NbS<sub>2</sub>Br<sub>2</sub> in P-1, (001) slab
functional: band alignment in G0W0 (on r²SCAN's bands)
ionization energy (G0W0): 6.55 eV
electron affinity χ of the lowest-energy surface from G_0W_0: 3.78 eV

PbHfSi<sub>2</sub>O<sub>8</sub> in Pmma, (100) slab
functional: band alignment in G0W0 (on r²SCAN's bands)
ionization energy (G0W0): 9.61 eV
electron affinity χ of the lowest-energy surface from G_0W_0: 6.02 eV

Cd4Te3Se in Pmm2, (010) surface
functional: band alignment in G0W0 (on r²SCAN's bands)
ionization energy (G0W0): 6.30 eV
electron affinity χ of the lowest-energy surface from G_0W_0: 4.71 eV

Li3OCl in P4/nmm, (001) surface
functional: band alignment in G0W0 (on r²SCAN's bands)
ionization energy (G0W0): 10.22 eV
electron affinity χ of the lowest-energy surface from G_0W_0: 2.42 eV